Calculated properties

PBEsol run on KSe (P63/mmc), on the lattice of KTe finished: calculated bandgap energy = 0.9 eV
r2SCAN run on scandium tantalate (ScTaO₄) (C2/m) finished: volume per atom = 14 Å3/atom
HSE06 run on BeZn₂HgTe₄ (beryllium zinc mercury telluride) (P-42m) finished: calculated direct band gap = 1.662 eV, hole eff. mass (directional harmonic avg.) = 0.226 m0
N12 run on silver zinc tin sulfide (Ag₂ZnSnS₄) (Pc), biaxial ε_∥ = +1.5%, (001) plane finished: strain-induced change in total energy = 2.489 meV atom⁻¹, mean in-plane stress (negative in compression) = 1.340 GPa